Simulation summary

- Fm-3m Na2Te(110) on Pn-3m Cu2O(110), fit 2: r2SCAN+rVV10 with HSE06 band edges hole barrier from Na2Te into Cu2O -0.732 eV, electron barrier from Cu2O into Na2Te 0.0352 eV
- F-43m ZnSe(111)A on I222 Ag2BaSnSe4(010): r2SCAN+rVV10 with HSE06 band edges hole barrier from ZnSe into Ag2BaSnSe4 -1.80 eV, electron barrier from Ag2BaSnSe4 into ZnSe -0.327 eV
- R-3m KPrS2(10-14) on P42/mnm GeO2(100): r2SCAN+rVV10 with HSE06 band edges (remark: 4f levels left out) hole barrier from KPrS2 into GeO2 1.43 eV, electron barrier from GeO2 into KPrS2 0.757 eV
- cubic AlAs(110)/rhombohedral Sb2Te2Se(0001) heterointerface: r2SCAN+rVV10 with HSE06 band edges hole barrier from AlAs into Sb2Te2Se -0.652 eV, electron barrier from Sb2Te2Se into AlAs 1.12 eV
- F-43m SiC(100) on Pbcn CaB2O4(101): r2SCAN+rVV10 with HSE06 band edges hole barrier from SiC into CaB2O4 3.88 eV, electron barrier from CaB2O4 into SiC -1.12 eV
- tetragonal Ga2AsP(100) [zincblende (110)]/hexagonal BN(0001) heterointerface: r2SCAN+rVV10 with HSE06 band edges hole barrier from Ga2AsP into BN 1.53 eV, electron barrier from BN into Ga2AsP -2.23 eV
- tetragonal Ba2TiSi2O8(110)/hexagonal AlN(10-10) heterointerface: r2SCAN+rVV10 with HSE06 band edges hole barrier from Ba2TiSi2O8 into AlN -1.74 eV, electron barrier from AlN into Ba2TiSi2O8 -1.52 eV
- trigonal Rb2PtC2(10-10)/monoclinic BiVO4(010) heterointerface: r2SCAN+rVV10 with HSE06 band edges hole barrier from Rb2PtC2 into BiVO4 3.03 eV, electron barrier from BiVO4 into Rb2PtC2 1.38 eV